DFT results

Compound & Symmetry & Method & Magnetization M [μB/atom] \\
\hline
Cu$_{3}$Au$_{3}$Ta$_{2}$Se$_{8}$ & R3m & HSE & 0.00 \\
Ag$_{2}$HgSiS$_{4}$ & I$\bar{4}$ & r²SCAN+rVV10 & 0.00 \\
Ba$_{2}$ScIrO$_{6}$ & Fm$\bar{3}$m & r²SCAN & 0.20 \\
Ir$_{2}$GaGe & Pmn2$_{1}$ & GGA-PBEsol & 0.00 \\
WFeB & Pnma & r²SCAN & 0.00 \\
Na$_{2}$Cd$_{3}$SnO$_{6}$ & Fddd & r²SCAN & 0.00 \\
ThIrSn & P-62m & LDA & 0.00 \\
Mn2TeS & Pmn21 & r²SCAN+rVV10 & 0.00 \\